Calculated properties

atomic Pd (isolated, charge 0), lowest-energy UKS solution found; scalar-relativistic r2SCAN; net number of unpaired spins 0.00; highest occupied orbital energy -4.03 eV
clean Ru(0001) surface, C atom (in CH3O2S; bonded to 3 H and S) of reacted MeSO3H (split into CH3O2S (on Ru) and OH (on Ru)), at a coverage of 0.99/nm²; r2SCAN+rVV10 (remark: other products may be lower); bond distance R(C–H) 1.09 angstrom; bond distance R(C–S) 1.78 angstrom; height relative to the topmost heavy atom of the surface before adsorption 3.6 angstrom
the reaction SiF2I* → SiF2* + I* on Si-terminated IrSi(011) (axes b < a < c); optB88-vdW//rev-vdW-DF2 (remark: the same calculation in rev-vdW-DF2 missed its lab check); activation energy from the adsorbed reactant 0.09 eV
AlMe3 adsorbed on Si(100)-(2×1), with one H on each dimer atom, coverage 0.85 per nm², intact; CCSD(T)-corrected RPA+rSE//r2SCAN+rVV10 (remark: not checked against measurements; counts from the monomer, though the vapour can be largely dimers); adsorption energy (negative if bound) -0.49 eV
decomposition of adsorbed CH2NC to adsorbed CH2 and CN over the Mo/N-terminated (001) surface of β-Mo2N; harmonic transition-state theory on RPBE//rev-vdW-DF2 (remark: the program warned about an electronic state); 200 °C forward rate constant, log10(k/s⁻¹) 2.3; 300 °C forward rate constant, log10(k/s⁻¹) 4.3; 400 °C forward rate constant, log10(k/s⁻¹) 5.7
ligand-exchange equilibrium [In(H2O)6]³⁺ + C2H3O3⁻ ⇄ [In(C2H3O3)(H2O)4]²⁺ + 2 H2O in aqueous medium, ligand, in any protonation state: glycolate; ωB97M-V/SMD//B3LYP-D4 with 12 explicit outer waters (remark: this method missed its lab check; the method's mean absolute error on like measurements is 1.8 log units); log10 of the complex formation constant at 25 °C 4.1; standard Gibbs free energy change for the reaction at 25 °C -23.4 kJ/mol
a free-standing (101) film of 5 cation layers cut from tetragonal (P42/nmc) HfO2, indexed on a 3.6 × 3.6 × 5.2 Å cell, with 1 × (O replaced by 2 F) on each face per 45 Å² cell; r2SCAN+rVV10 (remark: not checked against measurements; it may have no barrier to the lower form; only metastable); avg. cation Bader charge, cation layer no. 1 from surface, avg. of both faces 2.67 e; avg. cation Bader charge, cation layer no. 2 from surface, avg. of both faces 2.67 e; avg. cation Bader charge, cation layer no. 3 from surface, avg. of both faces 2.68 e
free-standing single layer of 1T-ZrS2 with one adsorbed fluorine atom; rev-vdW-DF2; favoured charge state q for E_F in the middle of the gap -1 e
Ni on Se's site in free-standing monolayer 1T-PtSe2; HSE06 (remark: may be a broken-symmetry spin state; such sites, shapes and spins missed their lab check); overall spin moment when the charge is 0 0.0 μB
gas-phase dissociative ionization e⁻ + GeMe3(SiH3) → GeMe3 + SiH3⁺ + 2 e⁻; r2SCAN-D4//ωB97X-D3(BJ) (remark: not checked against measurements); thermodynamic threshold energy at 0 K 11.30 eV
N on O's site in amorphous In-Ga-Zn oxide (In:Ga:Zn = 1:3:2), at an O site originally bonded to Ga at 1.82 Å, Zn at 1.99 Å, Zn at 2.00 Å, Zn at 2.02 Å; r2SCAN (remark: a learned potential made the glass; not checked against measurements, and a related check on crystals missed; one site in one model); E(+/-) - E_VBM 0.62 eV
monoclinic ZrO2, F_O-Ge_Zr pair, charge -1, on the O site with 3 Zr at 2.05 to 2.16 Å, atom: Zr with 6 O at 2.05 to 2.25 Å and 1 F at 2.21 Å, 2.2 Å from the defect; r2SCAN ΔSCF (remark: such values missed their lab check, which had only other elements); Zr 3d core-level shift relative to the perfect crystal -0.12 eV; initial-state term of ΔE_B(Zr 3d) (defective minus perfect crystal) -0.08 eV; final-state contribution to the Zr 3d core-level shift relative to the perfect crystal -0.04 eV
non-crystalline In–Ga–Zn oxide with [In]:[Ga]:[Zn] = 3:2:1, Ga atom (bonded to 5 O at 1.87 to 2.08 Å), undefected host, quenched structure no. 1; HSE06 on r2SCAN geometries (remark: such values missed their lab check; a learned potential made the glass; the sign means little, as η is near 1); ⁷¹Ga QCC (C_Q) -3.2 MHz
CaCu5-type YCu5 (space group P6/mmm); TASK (remark: not checked against measurements); combined area of the spin-up and spin-down Fermi surfaces 31.6 Å⁻²; v_F (Fermi-surface average) 7.97 ×10⁵ m/s; Fermi-level DOS per atom 0.380 states/(eV atom)
zinc blende AlN with Ca on 8.33% of the cation sites and Hf on 8.33% of the cation sites, stress-free, one quasi-random Al40Ca4Hf4N48 cell; PBEsol (remark: not checked against measurements); energy relative to the wurtzite-type (B4) structure 57.7 meV per formula unit
CoSi2(111) (bare, Si-Co-Si termination), S atom (bonded to H and C, and to Co of the surface) of intact adsorbed MeSH, at a coverage of 0.91/nm²; r2SCAN+rVV10; bond distance R(S–H) 1.36 angstrom; bond distance R(S–C) 1.82 angstrom; S–Co(surf) bond length 2.24 angstrom; height relative to the topmost heavy atom of the surface before adsorption 1.9 angstrom